compound; system; theory; remark; result
a shorted capacitor of polar (Pca21) ZrO2 (001) between Ni-ended NiSi2(001) electrodes; 8 cation planes thick, fluorite-type NiSi2 strained to fit the film, abrupt single-domain model, polarization counted from cubic fluorite, at the interface that the polarization points away from; r2SCAN+rVV10; "not checked against measurements; the electrode is strained by up to 5.8%"; "2D density of O(film)···Ni(electrode) close contacts 7.5 per nm²; minimum d(O–Ni) across the interface (film O, electrode Ni) 1.85 Å; mean contact distance between the film's oxygen and the electrode's nickel atoms 1.85 Å; 2D density of Zr(film)···Ni(electrode) close contacts 7.5 per nm²; minimum d(Zr–Ni) across the interface (film Zr, electrode Ni) 3.24 Å; mean contact distance between the film's zirconium and the electrode's nickel atoms 3.24 Å"
am-HfO2 with a surface OH concentration of 6.7 per nm²; "surface Hf atom (bonded to 6 O, and to F of the adsorbate; 3.1 Å below the adsorbate-free surface's top heavy atom) beside intact adsorbed MoF6, coverage 0.84 per nm²"; PBEsol ΔSCF on r2SCAN+rVV10 geometries; "its lab check passed, but had no case like this; one small patch, and a learned potential made the glass; partly dissociated, with a bond stretched by over 18%; its calibration, in a metal, may not carry over; a bond of the surface opens; less sure for a transition metal in a compound"; Hf 4f7/2 core-electron binding energy (CEBE) from the adsorbate-free substrate's vacuum level on a scale anchored to one measured line 20.84 eV